First-principles data

At the r²SCAN level, NbVCo2Ge2 (Pm) shows an atomic volume of 14.4 Å³ per atom. At the r2SCAN+rVV10 level, FrPt2S3 (R-3m) shows an atomic volume of 25.9 Å³ per atom. At the r2SCAN+U level, RbNi(SeO4)2 (R-3) shows an atomic volume of 14.8 Å³ per atom. At the r2SCAN+rVV10 level, C15H16ClNO2S (P-1) shows an atomic volume of 9.3 Å³ per atom. At the r²SCAN level, Rb3AuSi4 (Pmmn) shows an atomic volume of 32.0 Å³ per atom. At the r²SCAN level, Er2Ni2Al (Immm) shows an atomic volume of 18.0 Å³ per atom. At the r²SCAN level, La2ZrCu (Cmmm) shows an atomic volume of 27.5 Å³ per atom. At the r²SCAN level, Ti2Rh (Cmcm) shows an atomic volume of 15.2 Å³ per atom.